First-principles data

According to PBE, ZrNi₃Si₈ in #21 (remark: doubtful: it includes the strain energy of another functional's geometry) has an E_form of -0.06 eV atom⁻¹.

According to r²SCAN, CoCuAl in #107 (remark: doubtful: it includes the strain energy of another functional's geometry) has an E_form of -0.16 eV atom⁻¹.

At the r²SCAN level, Zn₂InAlO₅ in #194 shows an E_form of -2.14 eV atom⁻¹.

According to PBEsol, ZrGeSi2S8 in I-4 has an E_form of -0.58 eV atom⁻¹.